DFT results

r2SCAN+rVV10 gives intermetallic CoNi$_8$ (I4/mmm) a magnetic moment of 0.87 μB/atom.

HSE12s gives TaVRu2 (P4/mmm) (on the lattice of ZrVRu2) a magnetic moment of 0.49 μB/atom.

DFT-PBEsol gives Gd3ScO (Pm-3m) (remark: not the ground state) a magnetic moment of 4.32 μB/atom.

TASK gives cobalt gallium selenide (CoGa$_2$Se$_4$) (I-42m) (+1.5% biaxial strain in the (001) plane, other dimensions held) a magnetic moment of 0.00 μB/atom.

PBEsol+SOC gives gadolinium tin oxide (GdSnO) (P4/nmm) a magnetic moment of 2.31 μB/atom.

HSE12s predicts that Gd3GaO (Pm-3m) (-1.2% uniaxial strain along [001]) (remark: not the ground state) has a magnetic moment of 4.51 μB/atom.

DFT-r2SCAN gives intermetallic Fe$_2$Co$_3$Pd (P4mm) (on the lattice of Fe2Co3Ni) a magnetic moment of 1.87 μB/atom.

DFT-r2SCAN predicts that cerium zirconium palladium antimonide (CeZrPd$_2$Sb$_2$) (C2/m) has a magnetic moment of 0.00 μB/atom.

WC gives intermetallic Mn$_2$NiPt$_9$ (P-3m1) a magnetic moment of 0.78 μB/atom.

DFT-HSE06 predicts that ordered Mo$_{0.5}$W$_{0.5}$O$_2$ (P4/mmm) has a magnetic moment of 0.67 μB/atom.

DFT-HSE06 gives GdLaN2 (R-3m) a magnetic moment of 1.75 μB/atom.

LDA+SOC gives intermetallic Ni$_2$AuZn (C2/m) a magnetic moment of 0.10 μB/atom.

HSE03 predicts that neodymium gold zinc silicide (Nd$_2$AuZnSi$_2$) (P-6m2) (at 4 GPa) (remark: doubtful: the run may have ended in a false, metastable or unconverged electronic or spin state) has a magnetic moment of 1.22 μB/atom.

DFT-PBEsol gives intermetallic Rh$_3$NiGa$_2$ (P-3m1) (+0.75% shear strain between [0001] and [11-20]) (remark: doubtful: two programs disagree under PBEsol) a magnetic moment of 0.15 μB/atom.

DFT (LDA) gives NiY$_2$SiO$_6$ (R-3) a magnetic moment of 0.20 μB/atom.

DFT-HSE06 gives rutile VO$_2$ (P4$_2$/mnm) (+1.5% biaxial strain in the (110) plane) a magnetic moment of 0.33 μB/atom.

OFR2 predicts that CuAgBr2Cl2 (C2) (remark: not the ground state) has a magnetic moment of 0.00 μB/atom.